Calculated properties

the study of adsorption in HSE06+D4 (starting from r2SCAN's structures) predicts that the (0001) surface of Be2Ti3N4 (R-3m) has a ΔE_Cl* (HSE06+D4) of -1.98 eV.

the study of adsorption in HSE06+D4 (starting from r2SCAN's structures) gives Ti$_{5}$Mg$_{2}$N$_{4}$ (0001) (P$\bar{3}$m1, trigonal) a ΔE_Cl* (HSE06+D4) of -1.94 eV, a HSE06-D4 adsorption energy of OH of -1.59 eV and a chlorine adsorption energy minus OH adsorption energy from HSE06 with the D4 dispersion correction of -0.35 eV.

the study of adsorption in HSE06+D4 (starting from r2SCAN's structures) predicts that InTi$_{2}$N MAX phase (10$\bar{1}$0) has a ΔE_Cl* (HSE06+D4) of -2.07 eV.

the study of adsorption in HSE06+D4 (starting from r2SCAN's structures) predicts that AlZn (0001) (R$\bar{3}$m, rhombohedral) has a ΔE_Cl* (HSE06+D4) of -0.85 eV.

the study of adsorption in HSE06+D4 (starting from r2SCAN's structures) predicts that BiTi$_{2}$As (10$\bar{1}$0) (P6$_{3}$/mmc, hexagonal) has a ΔE_Cl* (HSE06+D4) of -1.66 eV.